Computed values

At the PBEsol level, ScTaC2 (R-3m) (-0.8% biaxial strain parallel to (0001)) (remark: without LO-TO splitting) shows a highest-frequency Γ mode without LO–TO splitting of 723 cm⁻¹.